Computed values

compound  symmetry  case  method  remark  result
Nb6TaZr  Amm2  -  r2SCAN+SOC  -  DOS within ~0.2 eV of E_F 1.434 states/eV per atom
NiW4  I4/m  on the lattice of Fe4Ni  GGA-PBEsol  doubtful: the average over energy may be far from the value at the Fermi level itself, and can even change the other way  DOS within ~0.2 eV of E_F 0.748 states/eV per atom
Ba2AsVN4  P4mm  on the lattice of Ba2SbVN4  GGA-PBEsol  -  DOS within ~0.2 eV of E_F 0.170 states/eV per atom
Co6NbV  P-6m2  on the lattice of VCrCo6  rVV10  -  DOS within ~0.2 eV of E_F 0.860 states/eV per atom
NbTaN2  P-3m1  +1.5% biaxial strain in the (11-20) plane  optB88-vdW  -  DOS within ~0.2 eV of E_F 0.257 states/eV per atom; strain-induced change in total energy 9.088 meV per atom; direction-averaged in-plane stress σ_ip (positive for tension) 9.006 GPa
Cu2CeCd  P63/mmc  -  GGA-PBEsol  doubtful: the average over energy may be far from the value at the Fermi level itself, and can even change the other way  DOS within ~0.2 eV of E_F 1.872 states/eV per atom
NdNiBi  F-43m  -  HISS  -  DOS within ~0.2 eV of E_F 1.449 states/eV per atom; spin polarization near E_F 84.96 %; largest atomic spin magnetic moment 3.390 Bohr magnetons
Pd2Co5Mn3  P3m1  -  r²SCAN  -  DOS within ~0.2 eV of E_F 0.723 states/eV per atom; spin polarization near E_F -59.69 %; largest atomic spin magnetic moment 3.797 Bohr magnetons
Na6CdSn2  C2/m  -2% biaxial strain in the (100) plane  LAK  -  DOS within ~0.2 eV of E_F 0.100 states/eV per atom
GaPt3Y4  Pmm2  -1% biaxial strain in the (001) plane  HISS+SOC  -  DOS within ~0.2 eV of E_F 0.567 states/eV per atom; strain-induced change in total energy 1.839 meV per atom; direction-averaged in-plane stress σ_ip (positive for tension) -1.343 GPa
Ag4HfSc3  P4/mmm  -  r²SCAN  -  DOS within ~0.2 eV of E_F 0.898 states/eV per atom; polycrystalline shear modulus in the Voigt-Reuss-Hill approximation 28.96 GPa; Young's modulus (Voigt–Reuss–Hill average) 78.85 GPa; c11 109.4 GPa; c12 87.62 GPa; c13 84.42 GPa
ZnPt2Fe  P4/mmm  +2.4% biaxial strain in the (001) plane  r²SCAN  -  DOS within ~0.2 eV of E_F 0.464 states/eV per atom; mean carrier speed at the Fermi energy 5.263 10⁵ m/s; spin polarization near E_F -59.34 %; largest atomic spin magnetic moment 3.315 Bohr magnetons; strain-induced change in total energy 12.04 meV per atom; direction-averaged in-plane stress σ_ip (positive for tension) 5.436 GPa